Simulation summary

Calculations on Ge16MnO48Sr15 in #8 with DFT-r2SCAN (remark: the magnetic order is undecided) yield a highest magnetic moment on any atom of 4.31 μB, a magnetization of 0.07 T and a min(E_non-FM) − EFM of 0.0 meV per magnetic atom.

Calculations on the (110) surface plane of Nb5Sb4 in #87 (sites: 1) with RPA, on RPBE's structures yield an adsorption energy ΔE_ads of H at the random-phase approximation (RPA) level of 0.14 eV.

Calculations on La4Bi2O9 in P1 with DFT-HSE06 yield a theoretical Eg^dir of 3.86 eV, a theoretical E_gap with SO coupling of 3.52 eV, a ρ of 6.22 g cm⁻³ and a decomposition energy (negative if stable) of 86 meV/atom.

With DFT-r2SCAN, we obtain for the (20-21) surface of SrPd2Ag3 in P6/mmm a work function of 3.60 eV.